{"compound": "2H-SnS2", "space_group": "P-3m1", "system": "+1.6% biaxial strain in the (0001) plane", "method": "PBE+D3(BJ)", "hole effective mass (harmonic mean over directions) [m_e]": 0.435, "elastic strain energy [meV per atom]": 5.030, "mean biaxial stress (tension positive) [GPa]": 2.183}
{"compound": "half-Heusler NiHfSi", "system": "under biaxial strain of +3% in the (001) plane", "method": "DFT-PBE", "hole effective mass (harmonic mean over directions) [m_e]": 0.524, "elastic strain energy [meV per atom]": 24.22, "mean biaxial stress (tension positive) [GPa]": 7.906}
{"compound": "platinum disulfide", "system": "sheet, isotropic in-plane strain of +4%", "method": "DFT-PBEsol", "hole effective mass (harmonic mean over directions) [m_e]": 0.759, "elastic strain energy [meV per atom]": 37.44, "mean in-plane 2D stress (positive = tensile) [N/m]": 4.027}
{"compound": "ordered Sn0.125Si0.875C", "space_group": "Cm", "system": "+3% shear, axes [001] and [010]", "method": "GFN1-xTB (tight binding)", "hole effective mass (harmonic mean over directions) [m_e]": 1.168, "elastic strain energy [meV per atom]": 4.055, "τ [GPa]": 3.764}
{"compound": "Mg2AsI", "space_group": "P3m1", "method": "PW91", "hole effective mass (harmonic mean over directions) [m_e]": 0.279}
{"compound": "Ge2Bi2Te5", "space_group": "Cm", "method": "DFT-PBE", "remark": "doubtful: the gap is so narrow that the bands may be inverted", "hole effective mass (harmonic mean over directions) [m_e]": 0.258}
{"compound": "HfF2I2", "space_group": "Cmmm", "system": "external pressure of 1 GPa", "method": "PBE+D3(BJ)", "hole effective mass (harmonic mean over directions) [m_e]": 0.668}
{"compound": "HfGe4SiN8", "space_group": "C2/m", "method": "DFT-PBE", "hole effective mass (harmonic mean over directions) [m_e]": 0.404}
{"compound": "Pb2HfTiO6", "space_group": "Imm2", "method": "DFT-PBE", "hole effective mass (harmonic mean over directions) [m_e]": 0.553}
{"compound": "rock-salt RbH", "space_group": "Fm-3m", "system": "+0.75% biaxial strain in the (001) plane", "method": "DFT-PBE", "hole effective mass (harmonic mean over directions) [m_e]": 0.976, "elastic strain energy [meV per atom]": 0.227, "mean biaxial stress (tension positive) [GPa]": 0.195}
{"compound": "α-mercuric iodide", "method": "PBEsol+D3(BJ)", "hole effective mass (harmonic mean over directions) [m_e]": 0.334, "experiment": "HgI2 (phase not stated): hole mass 1.03 m_e (single crystal, in the basal plane, 1.2 K, cyclotron resonance)"}
{"compound": "SnPbCl6", "space_group": "R3", "method": "PBEsol+D3(BJ)", "remark": "doubtful", "hole effective mass (harmonic mean over directions) [m_e]": 2.257}
{"compound": "ordered Ga0.5In1.5O3", "space_group": "Cm", "system": "under biaxial strain of +1.6% in the (001) plane", "method": "DFT-PBE", "remark": "doubtful", "hole effective mass (harmonic mean over directions) [m_e]": 1.596}
{"compound": "ordered Hf0.5Zr0.5F4", "space_group": "C222", "method": "DFT (LDA)", "remark": "doubtful", "hole effective mass (harmonic mean over directions) [m_e]": 2.592}
{"compound": "Ta2LuYO8", "space_group": "P2", "system": "under biaxial strain of -2.4% in the (010) plane", "method": "DFT-PBEsol", "hole effective mass (harmonic mean over directions) [m_e]": 2.004, "elastic strain energy [meV per atom]": 16.56, "mean biaxial stress (tension positive) [GPa]": -9.194}
{"compound": "Sc2GaAlO6", "space_group": "P-6m2", "method": "DFT-PBE", "hole effective mass (harmonic mean over directions) [m_e]": 1.125}
{"compound": "ordered Ba0.5Sr0.5HfO3", "space_group": "P4/mmm", "system": "uniaxial strain ε = -1.2% along [001]", "method": "DFT-PBEsol", "remark": "doubtful", "hole effective mass (harmonic mean over directions) [m_e]": 1.178}
{"compound": "ordered Hf0.25Ti0.75O2", "space_group": "P2/m", "system": "under biaxial strain of -1% in the (100) plane", "method": "PBE+U", "hole effective mass (harmonic mean over directions) [m_e]": 2.249}
{"compound": "8H-ZnS", "space_group": "P63mc", "system": "at 6 GPa", "method": "DFT (LDA)", "hole effective mass (harmonic mean over directions) [m_e]": 0.408, "experiment": "ZnS (phase not stated) at ambient pressure: hole mass 0.58 m_e"}
{"compound": "ordered AlSe0.75S0.25", "space_group": "P3m1", "method": "PBE+D3", "hole effective mass (harmonic mean over directions) [m_e]": 0.463}
{"compound": "Ga4PAs3", "space_group": "R3m", "method": "PW91", "hole effective mass (harmonic mean over directions) [m_e]": 0.078}
{"compound": "In4Al2P3Sb3", "space_group": "Cm", "method": "DFT (LDA)", "remark": "doubtful: the gap is so narrow that the bands may be inverted", "hole effective mass (harmonic mean over directions) [m_e]": 0.084}
{"compound": "NbTaO5", "space_group": "Pm", "system": "under biaxial strain of +2.4% in the (010) plane", "method": "DFT-PBE", "remark": "doubtful", "hole effective mass (harmonic mean over directions) [m_e]": 2.181}
{"compound": "NaLiHgTe2", "space_group": "P-4m2", "method": "DFT-PBEsol", "hole effective mass (harmonic mean over directions) [m_e]": 0.171, "Hill shear modulus [GPa]": 11.42, "polycrystalline Young's modulus (Hill) [GPa]": 30.40, "elastic constant C11 [GPa]": 49.20, "elastic constant C12 [GPa]": 15.54}